aluminum (Al) [Fm$\bar{3}$m, no. 225], S on Al's site at the 1/2⟨110⟩ edge dislocation, 1/2⟨110⟩(111) slip system, dislocation line along ⟨112⟩, one defect every 9.8 Å along the dislocation
functional: RPBE on PBEsol geometries
remark: the same calculation in r2SCAN missed its lab check
defect–dislocation binding energy, positive for attraction: 0.73 eV

tungsten (W) [Im$\bar{3}$m, no. 229], interstitial B at the ⟨100⟩ edge dislocation, ⟨100⟩(011) slip system, dislocation line along ⟨011⟩, one defect every 8.9 Å along the dislocation
functional: RPBE on PBEsol geometries
remark: the same calculation in r2SCAN missed its lab check
defect–dislocation binding energy, positive for attraction: 3.61 eV

Rh [Fm-3m], interstitial B at the 1/2⟨110⟩ 60° dislocation, Burgers vector 1/2⟨110⟩, line along ⟨110⟩, glide plane (111), one defect per 8.0 Å of line
functional: r2SCAN on PBEsol geometries
remark: this method missed its lab check in other metals
defect–dislocation binding energy, positive for attraction: 0.76 eV

gallium nitride (GaN) [P6$_3$mc, no. 186], Si on Ga's site at the threading mixed (a+c) dislocation, 1/3⟨11-23⟩ dislocation on (1$\bar{1}$00), line parallel to [0001], energetically preferred core among those found, defect–defect distance along the line 10.4 Å
functional: HSE06 on r2SCAN geometries
remark: the same calculation in r2SCAN missed its lab check in Si; the core shifts or is rebuilt, so it depends on the defects' spacing; may not be converged with the cell's size
E$_b$ to the dislocation (q = +1, E$_b$ > 0 attractive): 1.02 eV

GaAs [F-43m], S on As's site at the As core of the 90° Shockley partial, Burgers vector 1/6⟨112⟩, line along ⟨110⟩, glide plane (111), core structure: glide set, with the double-period reconstruction, one defect per 16.0 Å of line
functional: r2SCAN
remark: this method missed its lab check in Si; includes the potential of a charged line, which depends on the cell
defect–dislocation interaction energy at E$_F$ = E$_g$/2 above the VBM, attraction counted as positive, charge -1 at the core and +1 in bulk: 0.79 eV
E$_b$ to the dislocation (q = +1, E$_b$ > 0 attractive): 0.09 eV

silicon carbide (SiC) [P6$_3$mc, no. 186], Cu on Si's site at the Si core of the basal 30° Shockley partial, 4H polytype, Burgers vector 1/3⟨1-100⟩, line along ⟨11-20⟩, glide plane (0001), core structure: glide set, with its core atoms paired along the line, one defect per 12.3 Å of line
functional: r2SCAN
remark: this method missed its lab check in Si
defect–dislocation interaction energy, attraction counted as positive, Fermi energy 0.44 eV above the valence band edge: 2.54 eV
defect–dislocation interaction energy, attraction counted as positive, Fermi energy 2.44 eV above the valence band edge: 1.17 eV

Si [Fd-3m], interstitial Zn at the Frank partial of interstitial type, Burgers vector 1/3⟨111⟩, line along ⟨110⟩, fault plane (111), core structure: 5/7 ring, with every atom fourfold, one defect per 15.4 Å of line
functional: r2SCAN
remark: this method missed its lab check
defect–dislocation interaction energy, attraction counted as positive, Fermi energy 0.16 eV above the valence band edge: 1.11 eV
defect–dislocation interaction energy, attraction counted as positive, Fermi energy 0.42 eV above the valence band edge: 1.35 eV

copper (Cu) [Fm$\bar{3}$m, no. 225], interstitial Cl at the 1/2⟨110⟩ 60° dislocation, 1/2⟨110⟩(111) slip system, dislocation line along ⟨110⟩, one defect every 7.6 Å along the dislocation
functional: RPBE on PBEsol geometries
remark: the same calculation in r2SCAN missed its lab check
defect–dislocation binding energy, positive for attraction: 1.87 eV

ruthenium (Ru) [P6$_3$/mmc, no. 194], interstitial S at the basal ⟨a⟩ edge dislocation, Burgers vector b = 1/3⟨11-20⟩, dislocation line ∥ ⟨1-100⟩, glide plane (0001), defect spacing along the line 9.3 Å
functional: r2SCAN on PBEsol geometries
remark: this method missed its lab check in other metals
defect–dislocation binding energy, positive for attraction: 5.21 eV

Mo [Im-3m], In on Mo's site at the 1/2⟨111⟩ edge dislocation, Burgers vector 1/2⟨111⟩, line along ⟨112⟩, glide plane (110), one defect per 7.7 Å of line
functional: r2SCAN on PBEsol geometries
remark: this method missed its lab check in other metals
defect–dislocation binding energy, positive for attraction: 1.12 eV

Ir [Fm-3m], Si on Ir's site at the 1/2⟨110⟩ edge dislocation, Burgers vector 1/2⟨110⟩, line along ⟨112⟩, glide plane (111), one defect per 9.4 Å of line
functional: r2SCAN on PBEsol geometries
remark: this method missed its lab check in other metals
defect–dislocation binding energy, positive for attraction: 0.96 eV

germanium (Ge) [Fd$\bar{3}$m, no. 227], Ge vacancy at the 30° Shockley partial, Burgers vector 1/6⟨112⟩, line along ⟨110⟩, glide plane (111), core structure: glide set, with its core atoms paired along the line, one defect per 16.1 Å of line
functional: HSE06 on r2SCAN geometries
remark: the same calculation in r2SCAN missed its lab check in Si; an electronic state is unsure
defect–dislocation interaction energy at E$_F$ = E$_g$/2 above the VBM, attraction counted as positive, charge -1 at the core and -2 in bulk: 1.33 eV
E$_b$ to the dislocation (q = 0, E$_b$ > 0 attractive): 1.46 eV
E$_b$ to the dislocation (q = -1, E$_b$ > 0 attractive): 1.38 eV
E$_b$ to the dislocation (q = -2, E$_b$ > 0 attractive): 1.22 eV

aluminum nitride (AlN) [P6$_3$mc, no. 186], Al vacancy at the threading edge (a-type) dislocation, Burgers vector 1/3⟨11-20⟩, line along [0001], glide plane (1-100), core structure: 4 ring, one defect per 10.0 Å of line
functional: HSE06 on r2SCAN geometries
remark: the same calculation in r2SCAN missed its lab check in Si; may include the metastable core's own relaxation
defect–dislocation interaction energy, attraction counted as positive, Fermi energy 0.5 eV above the valence band edge: 7.55 eV
defect–dislocation interaction energy, attraction counted as positive, Fermi energy 3.72 eV above the valence band edge: 4.07 eV